At the DFT-PBE level, the (100) Cu$_{2}$Zn surface (I4/mmm, no. 139) (6.6 Å film) shows a work function of 4.21 eV.
According to DFT-PBE, CuAu-ordered GaAlAs$_{2}$ (P$\bar{4}$m2, no. 115) has a volume of 23.6 Å³/atom.
At the DFT (r2SCAN) level, the (10$\bar{1}$0) LiC$_{6}$ surface (P6/mmm, no. 191) (14.9 Å film) shows a density of states within about 0.2 eV of the Fermi level of 0.243 states/eV per atom.
At the DFT-PBEsol level, an atomically thin sheet of chromium(III) oxychloride (CrOCl) shows a largest spin moment on one atom of 2.709 μB.
At the DFT (LDA) level, a (010)-oriented surface of vanadium pentoxide (V$_{2}$O$_{5}$) (Pmmn, no. 59) (11.6 Å film) shows an ionization energy of 6.53 eV.
At the DFT (LDA) level, an atomically thin sheet of PbGeAs$_{2}$ (Cm, no. 8) (2 layers) shows an electron affinity of 4.68 eV.
According to DFT-PBEsol, the (100) TaNbP$_{2}$ surface (Imm2, no. 44) (5.0 Å film) has a surface energy of 3.04 J/m2.
At the hybrid DFT (HSE06) level, the (100) SrCaSi surface (Pnma, no. 62) (8.1 Å film) shows an electron affinity of 1.83 eV.
According to DFT-PBE, a (110)-oriented surface of hafnium silicate (HfSiO$_{4}$) (F$\bar{4}$3m, no. 216) (8.7 Å film) has a calculated smallest direct gap of 0.720 eV.
At the DFT-PBEsol level, a neutral Sb vacancy in Ni2AsSb (P-6m2) (32-atom cell) shows a mean outward shift of the defect site's first shell of neighbours of 0.003 Å and a largest shift of a host atom of 0.087 Å.
At the DFT-PBEsol level, the (100) Si$_{4}$C surface (I$\bar{4}$m2, no. 119) (5.3 Å film) shows a density of states within about 0.2 eV of the Fermi level of 0.433 states/eV per atom.
At the DFT-PBE level, the (001) Co$_{2}$GeSi surface (P2$_{1}$, no. 4) (13.4 Å film) (remark: doubtful: it includes the strain energy of another functional's geometry) shows a surface energy of 1.82 J/m2.
According to DFT-PBE, Ta$_{2}$Mo$_{2}$CN (I$\bar{4}$m2, no. 119) (remark: doubtful: it includes the strain energy of another functional's geometry) has a formation energy of -0.50 eV/atom.
At the PET-OMat-S (machine-learned potential) level, a neutral Ge vacancy (site 4 of 4) in Ge4Si3C (R3m) (32-atom cell, from the pure elements) shows a formation energy of 1.71 eV.
According to PBE0@PBE, a (110)-oriented film of aluminum nitride (AlN) (about 9 Å thick, with Ga for the outermost Al) has a calculated smallest direct gap of 2.195 eV.
At the PET-OMat-S (machine-learned potential) level, Ti$_{3}$Co$_{3}$SiGe$_{2}$ (P$\bar{6}$, no. 174) shows a shear modulus (Hill average) of 80.13 GPa, a Young's modulus (Hill average) of 207.4 GPa, a highest zone-centre vibration of the computed cell of 404.9 cm⁻¹, a Poisson's ratio (Hill average) of 0.294, a longitudinal speed of sound in a polycrystal of 6.387 km/s and a transverse speed of sound in a polycrystal of 3.449 km/s.